| Compound | Symmetry | Functional | Remark | E_mix (ref. CoPt3Ni4 and CoPt3Cu4, both Imm2) [meV atom⁻¹] |
|---|---|---|---|---|
| Co2Pt6Cu5Ni3 | C2, #5 | HSE06 | doubtful: it includes the strain energy of another functional's geometry | 13.26 |
| CoPt3Cu3Ni | C2, #5 | r2SCAN | doubtful: the cell and its end members may not have kept one structure | 13.60 |